Computed values

When YGaCl6 (space group R-3) (on the lattice of BiGaCl6) is calculated with LMBJ, the mean electron effective mass is 0.86 m_e. When Ca2AlTaO6 (space group Fm-3m) (on the lattice of Sr2AlTaO6) is calculated with HLE17, the mean electron effective mass is 1.07 m_e. When C16H12N2O8PtS4 (space group P-1) (at 2 GPa) is calculated with r2SCAN+D3(BJ), the mean electron effective mass is 1.16 m_e. When Cd3Hg2S4Se (space group I-4m2) is calculated with DFT (LDA) (remark: doubtful: the gap is so narrow that the bands may be inverted), the mean electron effective mass is 0.04 m_e.